Simulation summary

At the r2SCAN level, LiMoO2(AsO4) in Pna21, No. 33 shows a self-trapping energy E_ST for electrons of 0.57 eV and an electron polaron level depth (E_CBM − ε_pol) of 1.34 eV.
At the r2SCAN level, CaMg3Si4O12 in C2 (remark: no self-trapped carrier was found) shows a self-trapping energy E_ST for electrons of 0.00 eV.
According to r2SCAN, gamma-Y2Si2O7 in P21/c, No. 14 has a self-trapping energy E_ST for electrons of 0.07 eV and an electron polaron level depth (E_CBM − ε_pol) of 1.37 eV.
At the r2SCAN level, Li7NbO6 in P1, No. 1 shows a self-trapping energy E_ST for electrons of 0.84 eV and an electron polaron level depth (E_CBM − ε_pol) of 1.97 eV.
According to r2SCAN+rVV10, Li2SrGeTe4 in I-42m, No. 121 (remark: no self-trapped carrier was found) has a self-trapping energy E_ST for electrons of 0.00 eV.
At the r2SCAN level, Ba6ZrO8 in Fm-3m (remark: no self-trapped carrier was found) shows a self-trapping energy E_ST for electrons of 0.00 eV.
According to r2SCAN+rVV10, K2MgCl4 in I4/mmm, No. 139 (remark: no self-trapped carrier was found) has a self-trapping energy E_ST for electrons of 0.00 eV.
At the r2SCAN level, Ba4Zr3O10 in I4/mmm, No. 139 (remark: no self-trapped carrier was found) shows a self-trapping energy E_ST for electrons of 0.00 eV and a small electron polaron binding energy on a metal or metalloid site of 0.00 eV.
At the r2SCAN level, MoO3 in Pbcn, No. 60 (remark: no self-trapped carrier was found) shows a self-trapping energy E_ST for electrons of 0.00 eV and a small electron polaron binding energy on a metal or metalloid site of 0.00 eV.
At the r2SCAN level, ilmenite-type CaSnO3 (remark: no self-trapped carrier was found) shows a self-trapping energy E_ST for electrons of 0.00 eV and a small electron polaron binding energy on a metal or metalloid site of 0.00 eV.
According to r2SCAN, Y2Ti3O9 in Pnma has a self-trapping energy E_ST for electrons of 0.07 eV and an electron polaron level depth (E_CBM − ε_pol) of 0.50 eV.
At the r2SCAN level, ZrSnO4 in P2/c shows a self-trapping energy E_ST for electrons of 0.28 eV, an electron polaron level depth (E_CBM − ε_pol) of 1.45 eV and a small electron polaron binding energy on a metal or metalloid site of 0.28 eV.